crystal, system, functional, E_form [eV]
baddeleyite-type niobium(V) oxynitride, "neutral Vac_Nb defect, Nb-rich", r2SCAN, 10.0